DFT results

Crystal, Symmetry, System, Theory, Remark, Result
gaseous iPr⁻, -, anion of: isopropyl radical, ωB97M-V//ωB97X-D3(BJ), more diffuse functions might bind the anion more; the ion is at best metastable, ground-state spin multiplicity (2S + 1) 1
α-Al2O3, R-3c, "Co on Al's site, charge -1, 3 unpaired electrons, no free-carrier scattering, 1e20 defects/cm³", PBEsol (partly with r²SCAN force constants) + T-matrix and Boltzmann transport, the same calculation in r2SCAN missed its lab check on dopants that give free carriers; the defect's scattering is probably a little low; leaves out scattering by the defect's spin or reorientation, 300 K lattice thermal conductivity k⊥c 30.2 W m-1 K-1; lattice thermal conductivity along the c axis at 300 K 30.1 W m-1 K-1
"amorphous Si₃N₄ with NH₂ and NH surface densities of 4.3 and 4.3 nm⁻², respectively", -, "O atom (bonded to Ru; accepting 2 H bonds from N) of intact adsorbed RuO4, surface coverage 0.86 nm⁻²", r²SCAN+rVV10, "one small patch, and a learned potential made the glass; the surface is metastable, as it has a lower form; a bond of the surface opens", interatomic distance between bonded O and Ru atoms 1.70 angstrom; minimum H-to-acceptor distance in H-bonds accepted from nitrogen donors 1.97 angstrom; height z (z = 0 at the top heavy atom of the adsorbate-free surface) 0.6 angstrom
NbAs, I41md, "free-standing 0.43 nm diameter [110] nanowire, 4 atoms per repeat, as Nb2As2", PBEsol on rescaled r²SCAN geometries, not checked against measurements, E − E_bulk per atom at 0 K 1.956 eV per atom; surface excess energy based on nominal area at 0 K 1.93 J/m²
reaction RuCp2* → Ru(cyclo[CCHCHCHCH])(Cp)* + H* on Ru(0001) precovered with 1.3 (Cp) per nm², -, supercell area of 1.59 nm², harmonic transition-state theory on r²SCAN+rVV10//rev-vdW-DF2, "the same calculation in rev-vdW-DF2 missed its lab check on clean surfaces' barriers; any barrier to entering the layer is left out; may be too fast, as any rise to the separated fragments isn't counted", decadic logarithm of the reactive sticking coefficient at 300 °C in the absence of blocking by the layer 0.0
zinc blende aluminum arsenide, "F4̄3m, #216", "substitutional Ge impurity at the As site, defect charge -1, concentration 1e20 cm⁻³, carrier-phonon scattering not included", r²SCAN + T-matrix and Boltzmann transport, this method missed its lab check on dopants that give free carriers; the change in the bonds probably reaches beyond the atoms calculated, "avg. phonon-defect scattering rate (ΔM only, f = 0.5 THz) 1.5e-05 ns⁻¹; avg. phonon-defect scattering rate (ΔM only, f = 1 THz) 0.00026 ns⁻¹; avg. phonon-defect scattering rate (ΔM only, f = 1.5 THz) 0.0016 ns⁻¹; avg. phonon-defect scattering rate (ΔM only, f = 2 THz) 0.0075 ns⁻¹; avg. phonon-defect scattering rate (ΔM only, f = 3 THz) 0.081 ns⁻¹; avg. phonon-defect scattering rate (ΔM only, f = 4 THz) 0.094 ns⁻¹"
CHOH* dissociation to HCO* + H* at the (111) surface of nickel, -, -, RPBE//rev-vdW-DF2, not checked against measurements, reaction energy with each species adsorbed separately -0.39 eV
Si + Cr system (two neutral atoms in free space), -, "ΔE = E_pair − ΣE_atom, lowest electronic state identified", scalar-relativistic r²SCAN, not checked against measurements, interaction potential at an internuclear distance of 0.45 Å 957.5 eV; interaction potential at an internuclear distance of 0.5 Å 710.7 eV; interaction potential at an internuclear distance of 0.6 Å 420.5 eV; interaction potential at an internuclear distance of 0.7 Å 267.1 eV; interaction potential at an internuclear distance of 0.8 Å 169.9 eV; interaction potential at an internuclear distance of 0.9 Å 103.8 eV
gas-phase dissociative ionization e⁻ + Si(CH2Ph)Cl3 → SiCl3⁺ + CH2Ph + 2 e⁻, -, -, r²SCAN-D4//ωB97X-D3(BJ), not checked against measurements, thermochemical threshold at 0 K 11.06 eV
Se adatom on a freestanding GaSe monolayer, -, -, r²SCAN+rVV10, the same atoms are lower as another defect; such values missed their lab check, (-/2-) double acceptor level above the valence band 3.04 eV; (-/2-) double acceptor level below the conduction band -0.45 eV; vacuum-referenced (-1/-2) charge transition level -3.05 eV
"SiO₂ (amorphous, 4.1 surface OH per nm²)", -, "surface O atom (bonded to Si, and to Si of the adsorbate; 0.7 Å below the adsorbate-free surface's top heavy atom; one of 3 alike) beside the adsorbed product of the step O-H* + (O)2Si(SiCl3)Cl* → (O)3Si(SiCl3)* + HCl (earlier: Si2Cl6 binds at O-H and loses Cl as HCl, then the grafted group loses Cl as HCl to another O-H; SiCl3 = trichlorosilyl), surface coverage 0.69 nm⁻²", r²SCAN ΔSCF on r²SCAN+rVV10 geometries, "its lab check passed, but had no case like this; one small patch, and a learned potential made the glass; the surface is metastable, as it has a lower form; the product may have lower forms", "binding energy Eb of the oxygen 1s level with respect to the vacuum level of the surface without adsorbates (calibrated to one measured line) 538.26 eV; ΔEB(O 1s) relative to the substrate line 0.05 eV; O 1s CLS in the initial-state approximation, relative to the substrate peak 0.40 eV; O 1s final-state shift vs. the substrate line -0.35 eV"
gas-phase dissociative ionization e⁻ + SiBr(OMe) → SiBr⁺ + OCH3 + 2 e⁻, -, -, B2GP-PLYP-D3(BJ)//ωB97X-D3(BJ), not checked against measurements, thermochemical threshold at 0 K 11.98 eV
atomic F adsorbed on Ir(111) precovered with 7.8 F per nm², -, 1.03 nm² cell, r²SCAN+rVV10//rev-vdW-DF2, the same calculation in rev-vdW-DF2 missed its lab check on clean surfaces, "surface binding energy of the adsorbate, Eb (negative if bound) -3.39 eV; weakening of adsorption relative to the clean surface (positive if weaker) 0.13 eV"
the aqueous cleavage of the Ga-O bond of Ga(OH)F(H2O)-OGa(OH)2(H2O) (a cluster model of Ga2O3) by HF2⁻, -, "3 further explicit waters, etchant at 1 mol/L, a path on which the metal first binds the new group", LC-ωPBE-D3(BJ)/SMD//B3LYP-D4, "this method missed its lab check; includes the metal's uptake of water; the metal may hold too few waters; forms with a further bridge, which can be much lower, were left out", ΔG(separated reactants → product complex) at 25 °C -18.0 kJ/mol
SiO₂ on the polar planes of GaN, -, N atom (bonded to 4 Ga at 1.91 to 2.08 Å; 2.3 Å from the defect's centre; 3.3 Å into the GaN from the interface at the N face (000-1) of GaN) at interstitial H (charge -1; 2.0 Å into the GaN from the interface at the N face (000-1) of GaN) in a stack, HSE06 ΔSCF, atoms' shifts narrowly missed their lab check; one small model of the interface, N 1s core-level shift relative to the same atom in the defect-free structure -0.81 eV
gas-phase reaction ZrCp(NMe2)3 + HF → ZrCpF(NMe2)2 + HNMe2, -, -, ωB97M(2)//PBE0-D3(BJ), not checked against measurements, "heat of reaction at 298 K (ΔH, negative if exothermic) -117.8 kJ/mol"
In₂O₃ (space group Ia-3) with 4.17% of the O atoms replaced by F (1.9×10²¹ cm⁻³), -, "neutral dopants in a periodic supercell, undoped r2SCAN lattice parameters, without SOC", LAK on r²SCAN geometries, not checked against measurements, EF − EC 1.647 eV
"transfer of one H atom from adsorbed cyclo[CH₂CH₂CH₂CH₂CH₂] to the surface, giving cyclo[CH₂CH₂CH₂CH₂CH]*, on the aluminum-terminated (100) facet of RuAl", -, -, RPBE//rev-vdW-DF2, not checked against measurements, reaction energy with each species adsorbed separately 0.17 eV
gaseous Fe(NO)2, -, name: dinitrosyliron, ωB97X-D3(BJ), -, zero-point energy EZP 0.362 eV; lowest harmonic frequency 58 cm⁻¹; highest harmonic vibrational frequency 1885 cm⁻¹
alpha-tin monoxide, -, substitutional As impurity at the O site, r²SCAN+rVV10 with HSE06 band edges + a hydrogenic model with r²SCAN's band mass, an unsure finite-size correction; this method missed its lab check, (0/-) acceptor level above the valence band 0.11 eV; (0/-) acceptor level below the conduction band 0.16 eV
the reaction WO2(CH3)Cl* + H* → WO2Cl* + CH4* on W(110), -, -, r²SCAN+rVV10//rev-vdW-DF2, "the same calculation in rev-vdW-DF2 missed its lab check; the saddle is only one stage's, and another may be higher; DFT didn't follow the whole path", E_act vs. separately adsorbed reactants 1.37 eV
gas-phase dissociative ionization e⁻ + CF3CF=CHF → CHF=CF + CF3⁺ + 2 e⁻, -, "parent molecule: (Z)-1,2,3,3,3-pentafluoropropene", ωB97M-V//ωB97X-D3(BJ), -, thermochemical threshold at 0 K 13.69 eV
LaSn₂, "Cmmm, #65", "crystal structure from r2SCAN, cell edges a, c, b in order of increasing length", DFT (r2SCAN), -, "specific Sharvin conductance, (111) plane 0.410 ×10¹⁵ S/m²"
otherwise H-terminated Si(001)-(2×1), -, "reaction BCl3(g) → BCl2* + Cl* (dissociative adsorption) at the two atoms of one dimer (bare Ge and bare Ge), 2.36 nm² supercell", r²SCAN+rVV10, -, length of the newly formed B-Ge bond in the product 2.05 angstrom; length of the newly formed Cl-Ge bond in the product 2.20 angstrom
gas-phase dissociative ionization e⁻ + GaMe3(OMe2) → GaMe3 + Me2O⁺ + 2 e⁻, -, -, r²SCAN-D4//ωB97X-D3(BJ), not checked against measurements, thermochemical threshold at 0 K 10.00 eV
wurtzite Al0.67Sc0.33N with In on 12.5% of the cation sites, -, "stress-free, one quasi-random Al26Sc16In6N48 cell", DFT (r2SCAN), not checked against measurements, lattice constant a 3.314 angstrom; lattice constant c 5.114 angstrom
"Tl-doped β-Ga₂O₃ (C2/m, 8.33% of Ga sites substituted, 3.2×10²¹ cm⁻³)", -, "neutral impurity under periodic boundary conditions, site surrounded by 6 O, site-symmetry group m (Cs), cell held at the undoped r2SCAN lattice, without spin-orbit coupling", LAK on r²SCAN geometries, not checked against measurements, "energy shift of the top of the valence band on doping, with the cores of the host atoms lined up -0.008 eV; Bloch spectral weight of the VB edge 77 %; projection of the VBM state onto Tl 2.1 %; doping-induced conduction band edge shift (aligned at the host cores) -0.308 eV; unfolded spectral weight of the conduction band minimum 93 %; CBM weight on Tl 17 %"
amorphous InGaZnO₄ cooled from the melt at 270 K/ps, -, "Zn atom (neighbours O at 1.92, 1.97, 1.97 and 1.97 Å; nearest metal Zn at 2.98 Å), sample 2, generated by quenching, no defect introduced", DFT (r2SCAN), not checked against measurements; a learned potential made the glass, initial-state Zn 1s binding energy relative to the average for zinc in the defect-free film -0.43 eV
t-phase Hf₀.₅Zr₀.₅O₂ (P42/nmc) with 12.5% Ga (cation-site basis) and 3.12% compensating O vacancies (O-site basis), -, "polar-phase (001) in-plane lattice, ε∥ = -2%, this phase in its lowest-energy epitaxial orientation, single quasirandom Hf₁₄Zr₁₄Ga₄O₆₂ supercell", r²SCAN+rVV10, "not checked against measurements; the tetragonal cell is distorted, and is tetragonal only on average", short lattice constant of the pseudocubic cell 4.915 angstrom; median of the three pseudocubic lattice parameters 5.115 angstrom; pseudocubic long-axis length 5.146 angstrom
Zn-Hf co-doped wurtzite AlN with 25% Zn and 25% Hf on the cation sites, -, "cell and ions relaxed to zero stress, single Al₂₄Zn₁₂Hf₁₂N₄₈ SQS cell", hybrid DFT (HSE06), -, "basal-plane static dielectric constant at fixed strain 10.16; εzz (static, z ∥ c) at constant strain 16.70"
"the aqueous cleavage of the Si-H bond of Si(OH)-H on an edge of a ten-atom cage cut from silicon and capped with H, as on a (100) face (a cluster model of silicon) by OH⁻", -, "3 further explicit waters, etchant at 1 mol/L, associative path", PBE0-D3(BJ)/SMD//B3LYP-D4, this method missed its lab check, Gibbs energy of activation at 25 °C taken as the largest increase from the reactants or any preceding minimum 71.7 kJ/mol; log10 of the Eyring rate constant per bond (s⁻¹) at 25 °C and 1 M etchant 0.2
I(ads) on Al-terminated gamma-TiAl(110), -, -, r²SCAN+rVV10//rev-vdW-DF2, the same calculation in rev-vdW-DF2 missed its lab check on binding energies; the slab's lower magnetic state isn't used, harmonic free energy of adsorption at 10 Pa and 200 °C -1.62 eV; harmonic free energy of adsorption at 10 Pa and 300 °C -1.42 eV; harmonic free energy of adsorption at 10 Pa and 400 °C -1.22 eV